According to detailed balance with unit sticking on r2SCAN+rVV10//rev-vdW-DF2, Al(CH₂CHCH₂)(N(CH₃)₂)2* on Al/Rh-terminated RhAl(110) (remark: the same calculation in rev-vdW-DF2 missed its lab check on binding energies) has a log10 of the thermal desorption rate constant k_des in s⁻¹ at 200 °C of -14.8, a log10 of the thermal desorption rate constant k_des in s⁻¹ at 300 °C of -8.4 and a log10 of the thermal desorption rate constant k_des in s⁻¹ at 400 °C of -4.0.
According to detailed balance with unit sticking on r2SCAN+rVV10//rev-vdW-DF2, Mo(110) with adsorbed SiH₂(CH₃)₂ (remark: the same calculation in rev-vdW-DF2 missed its lab check on binding energies; some starts fell apart, so it may be short-lived) has a log10 of the thermal desorption rate constant k_des in s⁻¹ at 200 °C of -8.9, a log10 of the thermal desorption rate constant k_des in s⁻¹ at 300 °C of -4.4 and a log10 of the thermal desorption rate constant k_des in s⁻¹ at 400 °C of -1.3.
According to detailed balance with unit sticking on optB88-vdW//rev-vdW-DF2, SiI3OCH(CH3)2 adsorbed on Si-terminated C54-TiSi2(111) (remark: the same calculation in rev-vdW-DF2 missed its lab check on binding energies) has a log10 of the thermal desorption rate constant k_des in s⁻¹ at 200 °C of 8.6, a log10 of the thermal desorption rate constant k_des in s⁻¹ at 300 °C of 10.2 and a log10 of the thermal desorption rate constant k_des in s⁻¹ at 400 °C of 11.3.
At the detailed balance with unit sticking on r2SCAN+rVV10//rev-vdW-DF2 level, Al(CH₃CH(CH₂)CH₃)2F on Al/Ni-terminated NiAl(110) (remark: the same calculation in rev-vdW-DF2 missed its lab check on binding energies) shows a log10 of the thermal desorption rate constant k_des in s⁻¹ at 200 °C of -1.4, a log10 of the thermal desorption rate constant k_des in s⁻¹ at 300 °C of 2.1 and a log10 of the thermal desorption rate constant k_des in s⁻¹ at 400 °C of 4.5.
According to detailed balance with unit sticking on optB88-vdW//rev-vdW-DF2, W(110) with adsorbed SiBr₂(CH₃)₂ (remark: the same calculation in rev-vdW-DF2 missed its lab check on binding energies) has a log10 of the thermal desorption rate constant k_des in s⁻¹ at 200 °C of 7.2, a log10 of the thermal desorption rate constant k_des in s⁻¹ at 300 °C of 8.7 and a log10 of the thermal desorption rate constant k_des in s⁻¹ at 400 °C of 9.8.
According to detailed balance with unit sticking on optB88-vdW//rev-vdW-DF2, Rh(211) with adsorbed H₂O (remark: the same calculation in rev-vdW-DF2 missed its lab check on binding energies) has a log10 of the thermal desorption rate constant k_des in s⁻¹ at 200 °C of 8.3, a log10 of the thermal desorption rate constant k_des in s⁻¹ at 300 °C of 9.3 and a log10 of the thermal desorption rate constant k_des in s⁻¹ at 400 °C of 10.0.
At the detailed balance with unit sticking on RPBE//rev-vdW-DF2 level, HN(CH₃)₂ on (110)-oriented tetragonal MoSi₂ with a mixed Mo/Si terminating layer (remark: the same calculation in rev-vdW-DF2 missed its lab check on binding energies) shows a log10 of the thermal desorption rate constant k_des in s⁻¹ at 200 °C of 12.8, a log10 of the thermal desorption rate constant k_des in s⁻¹ at 300 °C of 13.5 and a log10 of the thermal desorption rate constant k_des in s⁻¹ at 400 °C of 13.9.
At the detailed balance with unit sticking on rev-vdW-DF2 level, O2 adsorbed on Ru(0001) (remark: this method missed its lab check on binding energies; some starts fell apart, so it may be short-lived) shows a log10 of the thermal desorption rate constant k_des in s⁻¹ at 200 °C of 5.8, a log10 of the thermal desorption rate constant k_des in s⁻¹ at 300 °C of 7.5 and a log10 of the thermal desorption rate constant k_des in s⁻¹ at 400 °C of 8.7.